[HSE06] CaH5La in P4/mmm, No. 123 (remark: with a line 70% as strong at 820 cm⁻¹): strongest Raman line above 50 cm⁻¹ in HSE06 = 1165 cm⁻¹
[r2SCAN+rVV10] BeGeHf2Te in P-6m2, No. 187: shear modulus = 86 GPa, Young's modulus = 210 GPa
[phonons alone in PBEsol, with the spins held in order, at 300 K] Cu7Mn in Fm-3m, No. 225: phonon-limited resistivity at 300 K = 8.49 μΩ cm, phonon-limited mean free path of electrons at 300 K = 15.5 nm
[HSE06] ClRhS in P63mc, No. 186: calculated least direct gap = 2.74 eV
[HSE06] Hf3Ni3ScTe8Tl in P3m1, No. 156, temperature: 300: lattice thermal conductivity along c at 300 K by the Boltzmann equation in HSE06 = 0.10 W/(m K)
[Boltzmann equation in r2SCAN] Cs4MgBi2 in P21/c, temperature: 300: mean lattice thermal conductivity in r2SCAN at 300 K = 0.26 W/(m K), lattice thermal conductivity in its worst direction at 300 K by the Boltzmann equation in r2SCAN = 0.23 W/(m K), ratio of the best direction's lattice thermal conductivity to the worst's at 300 K by the Boltzmann equation in r2SCAN = 1.26, mean width of the phonons, as a share of their frequency, at 300 K by the Boltzmann equation in r2SCAN = 6.96 %, share of the lattice thermal conductivity that is tunnelling between modes at 300 K by the Boltzmann equation in r2SCAN = 33.56 %
[r2SCAN] half-Heusler ZrCoSb in F-43m: volume = 18.6 Å³ per atom
[r2SCAN, from the optical spectrum] Sc6Se8Y in P63mc, No. 186: plasma energy of the free electrons = 1.84 eV
[r2SCAN+rVV10] K5O2Sr2 in P4/mmm, No. 123, (001) face: surface energy = 0.12 J/m²
[r2SCAN+rVV10] CCl2Mo2 in P-3m1, No. 164, (0001) face: ionization potential = 4.79 eV
[r2SCAN] Be6CoCu in Fm-3m, No. 225: energy of formation = -0.10 eV per atom
[HSE06] LiPbSc in F-43m, No. 216: net moment = 0.00 μB per atom